DFT results

## Ga4As3Sb (R3m), neutral Ga vacancy (site 3 of 4), 32-atom cell, from the pure elements
MACE-MPA-0 (machine-learned potential) results
formation enthalpy: 2.14 eV